Calculated properties

Q: What does rev-vdW-DF2 give for atomic H adsorbed on Al/Sc-terminated Al3Sc(111) precovered with 8.6 Cl per nm² (1.16 nm² cell)?
A: The minimum adsorbate–surface H–Al distance is 1.73 Å and the minimum adsorbate–surface H–Sc distance is 2.02 Å.

Q: What does rev-vdW-DF2 give for atomic H adsorbed on Al-terminated θ-CuAl2(001)?
A: The minimum adsorbate–surface H–Al distance is 1.61 Å.

Task: estimate the r²SCAN+rVV10 result for BH3 adsorbed at the bare (0001) face of α-Al2O3 (coverage 0.73 per nm², intact).
Answer: shortest H-Al bond length between adsorbate and surface 1.72 Å, shortest B-O bond length between adsorbate and surface 1.56 Å and largest B-H bond length change upon adsorption 0.131 Å

Q: What does r²SCAN+rVV10 give for the H2/AlN(10-10) adsorption system with a bare substrate (coverage 1.08 per nm², intact) (remark: at best metastable, as a reacted form is lower in r2SCAN+rVV10)?
A: The shortest H-Al bond length between adsorbate and surface is 2.06 Å and the largest Δr(H–H) upon adsorption is 0.033 Å.